Computed values

Q: What does DFT-PBEsol give for ordered Mg0.5Zn0.5Hf [P4mm, no. 99]?
A: The elastic modulus C13 is 70.40 GPa, the elastic modulus C33 is 118.6 GPa, the elastic modulus C44 is 73.24 GPa, the orientationally averaged unscreened plasma frequency is 4.011 eV, the ħω_p,ab is 4.395 eV and the Drude plasma energy ħω_p along the c axis is 3.106 eV.

Task: estimate the DFT-PBEsol result for AgHfPd2 [P4/mmm, no. 123].
Answer: elastic modulus C13 112.7 GPa, elastic modulus C33 277.1 GPa, elastic modulus C44 68.69 GPa, orientationally averaged unscreened plasma frequency 4.830 eV, ħω_p,ab 5.171 eV and Drude plasma energy ħω_p along the c axis 4.063 eV

Q: What does DFT (LDA) give for KGaGeS4 [I-4]?
A: The elastic modulus C13 is 17.50 GPa, the elastic modulus C33 is 35.63 GPa, the elastic modulus C44 is 12.89 GPa, the Voigt-Reuss-Hill Poisson ratio ν_VRH is 0.263, the speed of sound (longitudinal, polycrystalline) is 3.948 km s⁻¹ and the v_t (polycrystal) is 2.239 km s⁻¹.

Task: estimate the DFT (LDA) result for SrAg2Se2 [P-3m1, no. 164].
Answer: elastic modulus C13 45.28 GPa, elastic modulus C33 94.38 GPa, elastic modulus C44 7.01 GPa, Voigt-Reuss-Hill Poisson ratio ν_VRH 0.389, speed of sound (longitudinal, polycrystalline) 3.553 km s⁻¹ and v_t (polycrystal) 1.515 km s⁻¹

Q: What does DFT-PBEsol give for MgBeZn4S6 [P3m1]?
A: The elastic modulus C13 is 45.83 GPa, the elastic modulus C33 is 146.8 GPa, the elastic modulus C44 is 26.13 GPa, the Voigt-Reuss-Hill Poisson ratio ν_VRH is 0.317, the speed of sound (longitudinal, polycrystalline) is 5.771 km s⁻¹ and the v_t (polycrystal) is 2.987 km s⁻¹.

Task: estimate the DFT-PBEsol result for Ba2AgP [R-3m, no. 166].
Answer: elastic modulus C13 17.86 GPa, elastic modulus C33 31.05 GPa, elastic modulus C44 16.19 GPa, Voigt-Reuss-Hill Poisson ratio ν_VRH 0.281, speed of sound (longitudinal, polycrystalline) 2.945 km s⁻¹ and v_t (polycrystal) 1.625 km s⁻¹

Task: estimate the SG4 result for RbYTe2 [P-3m1, no. 164].
Answer: elastic modulus C13 16.57 GPa, elastic modulus C33 57.91 GPa, elastic modulus C44 16.60 GPa, Voigt-Reuss-Hill Poisson ratio ν_VRH 0.264, speed of sound (longitudinal, polycrystalline) 3.214 km s⁻¹ and v_t (polycrystal) 1.821 km s⁻¹

Task: estimate the DFT-PBEsol result for YAuP [P-6m2, no. 187].
Answer: elastic modulus C13 64.91 GPa, elastic modulus C33 142.9 GPa, elastic modulus C44 60.42 GPa, orientationally averaged unscreened plasma frequency 4.275 eV, ħω_p,ab 4.140 eV and Drude plasma energy ħω_p along the c axis 4.534 eV